{"compound": "ZrSn2SiO8", "space_group": "Cmm2", "method": "MS0", "remark": "doubtful: it includes the strain energy of another functional's geometry", "ΔEf [eV atom⁻¹]": -2.43}